Simulation summary

Formula & Space group & Case & Theory & Result \\
\hline
ZnS & P3m1 & at 2 GPa & HSE06 & (V − V$_0$)/V$_0$ -2.495 % \\
Hf2ZrNi4P4 & I-42m & - & GGA-PBEsol & density of states N(E) averaged over approximately E$_F$ ± 0.4 eV 0.477 states/eV per atom \\
Sc4RhAu2Ga & R-3m & - & r²SCAN+rVV10 & density of states N(E) averaged over approximately E$_F$ ± 0.2 eV 0.597 states/eV per atom \\
MnAs$_2$O$_6$ & P$\bar{3}$1m & on the lattice of MnSb2O6 & r²SCAN & largest atomic spin magnetic moment 4.616 μ_B \\